Calculated properties

SevenNet-0 (machine-learned potential) gives Hf2ZrGeO8 (P-42m, no. 111) a volume of 11.0 Å³ per atom.
PBEsol predicts that InGa2AlP4 (Amm2) (-3% biaxial strain in the (100) plane) has a lattice constant a of 4.010 Å, a lattice constant b of 7.613 Å, a lattice constant c of 10.80 Å, a density of 4.080 g/cm³, a mean distance to the nearest neighbour of 2.339 Å and a shortest distance from Al to its first shell of neighbours of 2.333 Å.